ZrTiN2 (space group R-3m), neutral N interstitial, 28-atom cell, from the pure elements by PBEsol → formation enthalpy 3.66 eV
PtTiSi (space group Pnma, No. 62), neutral platinum on the silicon site (Pt_Si), 24-atom cell, from the pure elements by r²SCAN+SOC (remark: doubtful: it includes the strain energy of another functional's geometry) → formation enthalpy 1.99 eV
BiHg2K2Sb (space group P-6m2, No. 187), neutral mercury on the bismuth site (Hg_Bi), 24-atom cell, from the pure elements by MACE-MPA-0 (machine-learned potential) → formation enthalpy 0.24 eV
Na2TaNbO6 (space group R3), neutral Nb vacancy, 40-atom cell, from the pure elements by PET-OMat-S (machine-learned potential) → formation enthalpy 16.01 eV
rhombohedral lanthanum oxyfluoride (space group R-3m, No. 166), neutral fluorine vacancy (V_F), 24-atom cell, from the pure elements by SevenNet-l3i5 (machine-learned potential) → formation enthalpy 6.23 eV
Nb3ZrC2N2 (space group P3m1, No. 156), neutral hydrogen in an interstitial position (H_i), 32-atom cell, from the pure elements by r2SCAN → formation enthalpy 0.83 eV
wurtzite GaN (space group P63mc), neutral Ga-on-N antisite, under +0.75% of biaxial strain in the (0001) plane, 36-atom cell, N-rich by PBE → formation enthalpy 7.37 eV
CuZnO2 (space group P3m1), neutral O vacancy (site 1 of 6), 48-atom cell, from the pure elements by r²SCAN+D3(BJ) → formation enthalpy 1.88 eV
CdHgTe2 (space group R3m), neutral Hg vacancy (site 2 of 2), 32-atom cell, from the pure elements by PET-MAD-S 1.6 (machine-learned potential) → formation enthalpy 1.55 eV
hexagonal diamond silicon (space group P63/mmc, No. 194), neutral vacancy (V_Si), 36-atom cell, from the pure elements by modified Tersoff (force field) → formation enthalpy 2.82 eV [experiment: Si (Fd-3m): vacancy formation energy = 3.95 eV (single crystal, from unified metal diffusion and crystal growth defect data)]
Mg3SeTe2 (space group I-4m2, No. 119), neutral magnesium vacancy (V_Mg) (next to 4 Te), 30-atom cell, from the pure elements by PET-OMat-S (machine-learned potential) → formation enthalpy 3.76 eV
HfSTe, neutral hafnium vacancy (V_Hf) in a sheet, 36-atom cell, from the pure elements by RPBE (remark: doubtful: it includes the strain energy of another functional's geometry) → formation enthalpy 3.62 eV